{"compound": "amorphous SiO2 with 4.1 OH per nm²", "system": "band of the bend of OH bonded to Si (mixed with the Si-O stretch of OH bonded to Si; 2 modes per cell) at the reacting site before the step O-H* + O-HfI3* → (O)2HfI2* + HI (earlier: HfI4 binds at O-H and loses I as HI), 1.5 nm² cell", "method": "DFT-PBEsol", "remark": "not checked against measurements; one small patch, and a learned potential made the glass", "infrared intensity per cell for polarization perpendicular to the surface [km/mol]": 19}
{"compound": "(0001) face of beta-Si3N4 carrying 6.0 NH2 sites and 6.0 NH sites per nm²", "system": "band of the symmetric Si-N stretch of N bonded to Hf and two Si (one mode per cell) at the reacting site after the step N-HfCl(NH2)2* + NH3 → N-Hf(NH2)3* + HCl (earlier: HfCl4 binds at N-H and loses Cl as HCl, then NH3 replaces the grafted group's Cl with NH2, releasing HCl (twice)), 1.5 nm² surface cell", "method": "rev-vdW-DF2", "remark": "not checked against measurements; the product may have lower forms; less sure, as it couples to atoms that were held", "infrared intensity per cell for polarization perpendicular to the surface [km/mol]": 72}
{"compound": "(0001)-oriented α-Al2O3 with a hydroxylated surface (15.3 bridging OH sites/nm²)", "system": "band of the O-H stretch of hydrogen-bonded OH bonded to two Al (2 modes per cell) at the reacting site before the step O-H* + Ru(EtCp)2 → O-Ru(EtCp)* + EtCpH, 1.4 nm² surface cell", "method": "r²SCAN+rVV10", "remark": "not checked against measurements", "infrared intensity per cell for polarization perpendicular to the surface [km/mol]": 0.5}
{"compound": "otherwise H-covered Ge(110)", "system": "band of the umbrella of CH3 bonded to Si (one mode per cell) at the reacting site after the step SiH3CH3(g) → SiH2CH3* + H* (at two bonded surface atoms (bare Ge and bare Ge)), 1.4 nm² cell", "method": "DFT-PBEsol", "remark": "not checked against measurements; the product may have lower forms", "infrared intensity per cell for polarization perpendicular to the surface [km/mol]": 4.2}
{"compound": "hydroxylated monoclinic HfO2(-111), with 2.3 terminal OH and 2.3 bridging OH per nm²", "system": "band of the C-C stretch of CH bonded to two C and Hf (the lower in wavenumber of 2 such; 2 modes per cell) at the reacting site after the step O-H* + HfCp2Cl2 → O-Hf(C5H5)2Cl* + HCl, 1.3 nm² cell", "method": "rev-vdW-DF2", "remark": "not checked against measurements; the product may have lower forms", "infrared intensity per cell for polarization perpendicular to the surface [km/mol]": 0.3}
{"compound": "amorphous InGaZnO4 with 6.9 OH per nm²", "system": "band of the bend of OH bonded to Ga (mixed with the bend of OH bonded to two Zn; one mode per cell) at the reacting site before the step O-H* + O-SiH2(NEt2)* → (O)2SiH2* + HNEt2 (earlier: SiH2(NEt2)2 binds at O-H and loses NEt2 as HNEt2), 1.2 nm² cell", "method": "DFT-PBEsol", "remark": "not checked against measurements; one small patch, and a learned potential made the glass", "infrared intensity per cell for polarization perpendicular to the surface [km/mol]": 4.1}
{"compound": "hydrogen-terminated silicon (100)-(2×1) with one hydrogen atom at each end of every dimer", "system": "band of the bend of SiH bonded to three Si (12 modes per cell) at the reacting site before the step Si-H* + Ru(EtCp)(dmpd) → Si-Ru(EtCp)* + Hdmpd (dmpd = 2,4-dimethylpentadienyl), 1.2 nm² surface cell", "method": "rev-vdW-DF2", "remark": "not checked against measurements", "infrared intensity per cell for polarization perpendicular to the surface [km/mol]": 1.2}
{"compound": "pristine Ir(111) slab", "system": "band of the Ir-C stretch of CH2 bonded to C and Ir (one mode per cell) at the reacting site before the step ZnEt* → Zn* + Et* (earlier: ZnEt2 dissociates at its bond to Et), 1.0 nm² surface cell", "method": "r²SCAN+rVV10", "remark": "not checked against measurements; noisy force constants", "infrared intensity per cell for polarization perpendicular to the surface [km/mol]": 0.2}